DFT results

| Compound | Case | Theory | Remark | Average initial-state O 1s core-level binding energy shift relative to the same atoms in the defect-free structure [eV] |
|---|---|---|---|---|
| amorphous InGaZnO4 of low density (5.24 g/cm³) | 11 non-hydroxyl O atoms (those within 4 Å of the defect) at interstitial H (charge -1; as a hydroxyl; nearest metals Ga at 2.3 Å, Zn at 2.6 Å, Ga at 2.7 Å, Ga at 3.0 Å and In at 3.6 Å) | DFT (r2SCAN) | not checked against measurements; a learned potential made the glass; metals trap two of the electrons, and in HSE06 such forms are almost never as stable as charge +1; without the cell's charged background, about 0.2 eV higher per unit of positive charge | -0.03 |